CO2 (R-3c), external pressure of 2 GPa; rVV10; lowest optical phonon at the zone centre (negative if imaginary) 46.17 cm⁻¹
SnKH (Ama2); LDA; lowest optical phonon at the zone centre (negative if imaginary) 49.07 cm⁻¹
In2ScYN4 (P4mm); AM05; lowest optical phonon at the zone centre (negative if imaginary) 85.68 cm⁻¹
Al5RhTi (P4/mmm); PBEsol; lowest optical phonon at the zone centre (negative if imaginary) 163.6 cm⁻¹
GaInAl2N4 (Amm2); PET-MAD-S 1.6+D3(BJ) (machine-learned potential); lowest optical phonon at the zone centre (negative if imaginary) 115.4 cm⁻¹
orthorhombic Cu2GeSe3 (Imm2), (001) in-plane biaxial strain of +0.5%; r2SCAN; lowest optical phonon at the zone centre (negative if imaginary) 53.19 cm⁻¹
hexagonal-diamond Ge (P63/mmc), +1.5% shear strain between [0001] and [11-20]; LDA; lowest optical phonon at the zone centre (negative if imaginary) 51.71 cm⁻¹
Zn5MgS6 (Pmm2); r2SCAN; lowest optical phonon at the zone centre (negative if imaginary) 56.38 cm⁻¹; mean lattice thermal conductivity at 300 K 19.16 W/(m K); mean lattice thermal conductivity at 300 K with a single isotope of each element 20.00 W/(m K)
VScN2 (R-3m); HSE06; lowest optical phonon at the zone centre (negative if imaginary) 213.1 cm⁻¹
CoRuVSi3 (R3m); PBEsol; lowest optical phonon at the zone centre (negative if imaginary) 151.8 cm⁻¹
BaAgZn2Ga (Imm2); LDA; lowest optical phonon at the zone centre (negative if imaginary) 43.09 cm⁻¹
ZrSnSe4 (C2/m), on the lattice of ZrTiSe4; rVV10; lowest optical phonon at the zone centre (negative if imaginary) 29.15 cm⁻¹
Rb2Na2HgAs2 (R-3m), on the lattice of K2Na2HgAs2; PBEsol; lowest optical phonon at the zone centre (negative if imaginary) 21.79 cm⁻¹
InZrY (I4mm); PBEsol; lowest optical phonon at the zone centre (negative if imaginary) 119.0 cm⁻¹; resistivity from phonons at 300 K (in the basal plane) 34.01 μΩ cm; resistivity from phonons at 300 K (along c) 70.42 μΩ cm; electron-phonon coupling constant λ 0.472; electrons' mean free path at 300 K 4.145 nm
Cr3Si (Fm-3m), under uniaxial strain of -0.8% in the [001] direction; SevenNet-0 (machine-learned potential); lowest optical phonon at the zone centre (negative if imaginary) 64.30 cm⁻¹
IrCuMg4 (P4/mmm); PET-OMAD-S (machine-learned potential); lowest optical phonon at the zone centre (negative if imaginary) 108.5 cm⁻¹
CdMgGe2As4 (I-4), external pressure of 3 GPa; PBEsol; lowest optical phonon at the zone centre (negative if imaginary) 40.67 cm⁻¹
m-ZrO2; PBEsol; lowest optical phonon at the zone centre (negative if imaginary) 107.2 cm⁻¹; mean lattice thermal conductivity at 300 K 10.55 W/(m K); mean lattice thermal conductivity at 300 K with a single isotope of each element 10.66 W/(m K); vs lab value: thermal conductivity = 7.1 W/(m K) (monoclinic, ceramic, 298 K, undoped)
Zn2MgBeS4 (P-42m), biaxially strained by -1.5% in the (100) plane, cell otherwise fixed; PBEsol; lowest optical phonon at the zone centre (negative if imaginary) 87.35 cm⁻¹; mean electronic relative permittivity 5.448; long-wavelength refractive index (mean over directions) 2.334
Au3InSnBi (R3), +3.6% shear strain between [11-20] and [1-100]; PET-OMAD-S (machine-learned potential); lowest optical phonon at the zone centre (negative if imaginary) 27.89 cm⁻¹
Al6P5As (C222); r2SCAN; lowest optical phonon at the zone centre (negative if imaginary) 121.8 cm⁻¹; mean lattice thermal conductivity at 300 K 51.05 W/(m K); mean lattice thermal conductivity at 300 K with a single isotope of each element 51.05 W/(m K)
FrNiH (Cmcm); HSE06; lowest optical phonon at the zone centre (negative if imaginary) 32.29 cm⁻¹
wurtzite CdS, +2.25% shear deformation between [0001] and [1-100]; PET-OMat-S+D3(BJ) (machine-learned potential); lowest optical phonon at the zone centre (negative if imaginary) 40.67 cm⁻¹; mean lattice thermal conductivity at 300 K 11.55 W/(m K); lattice thermal conductivity across the c axis at 300 K 10.91 W/(m K); lattice thermal conductivity along the c axis at 300 K 12.85 W/(m K); mean lattice thermal conductivity at 300 K with a single isotope of each element 12.12 W/(m K); vs lab value: unstrained CdS (P63mc): thermal conductivity = 20 W/(m K) (along c, 300 K); unstrained CdS (greenockite, P63mc): thermal conductivity = 14 W/(m K) (in the basal plane); unstrained CdS (wurtzite, P63mc): thermal conductivity = 0.16 W/(cm K) (298 K)
BaSnWO6 (P312); MACE-MPA-0 (machine-learned potential); lowest optical phonon at the zone centre (negative if imaginary) 78.69 cm⁻¹
Pt5Mg (Cmmm), under uniaxial strain of +0.75% in the [100] direction; r2SCAN; lowest optical phonon at the zone centre (negative if imaginary) 88.15 cm⁻¹
ZnCu3 (Fm-3m); MACE-MPA-0 (machine-learned potential); lowest optical phonon at the zone centre (negative if imaginary) 146.9 cm⁻¹
AlCd2CuSe4 (I-42m); PBEsol; lowest optical phonon at the zone centre (negative if imaginary) 49.56 cm⁻¹; mean lattice thermal conductivity at 300 K 4.066 W/(m K); lattice thermal conductivity across the c axis at 300 K 4.216 W/(m K); lattice thermal conductivity along the c axis at 300 K 3.768 W/(m K); mean lattice thermal conductivity at 300 K with a single isotope of each element 4.111 W/(m K)
Zn4SeSPo2 (I-4), under uniaxial strain of +2% in the [110] direction; PBEsol; lowest optical phonon at the zone centre (negative if imaginary) 48.99 cm⁻¹
Al3BN2P2 (Cm), on the lattice of Al3BN2As2; PET-OMat-S (machine-learned potential); lowest optical phonon at the zone centre (negative if imaginary) 155.7 cm⁻¹
RaAg2SiS4 (I-42m); PET-MAD-S 1.6 (machine-learned potential); lowest optical phonon at the zone centre (negative if imaginary) 34.54 cm⁻¹
NaAlBiH (P63mc); r2SCAN; lowest optical phonon at the zone centre (negative if imaginary) 32.09 cm⁻¹
W2IrCuAl2 (F222); PET-OMAD-S (machine-learned potential); lowest optical phonon at the zone centre (negative if imaginary) 81.86 cm⁻¹